First-principles data

PBEsol at r²SCAN's lattice run on Si, In_Si–Liᵢ center, charge state 0, C_3v symmetry finished: average distance between the defect Li and its 3 neighbouring Si atoms in a supercell of 64 lattice sites sampled at a single k-point = 2.482 angstrom